DFT results

According to r2SCAN+rVV10, an InSe(0001) (P63/mmc)/trigonal La2O3(0001) junction has an ideal work of separation of 0.405 J/m², a closest atomic contact across the interface of 3.41 angstrom and an interface dipole Δ of -0.173 eV.

At the r2SCAN+rVV10 with HSE06 band edges level, the CuInSe2(110)/PbF2(110) interface shows an E_v(CuInSe2) - E_v(PbF2) of 2.71 eV and an E_c(CuInSe2) - E_c(PbF2) of -1.98 eV.

At the r2SCAN+rVV10 level, a hexagonal MoS2(0001)/K2SO4(100) junction shows an ideal work of separation of 0.183 J/m², a closest atomic contact across the interface of 3.26 angstrom and an interface dipole Δ of 0.213 eV.

At the r2SCAN+rVV10 level, a RuO2(100)/NaTlO2(10-14) junction shows a closest atomic contact across the interface of 1.91 angstrom and an interface dipole Δ of 1.35 eV.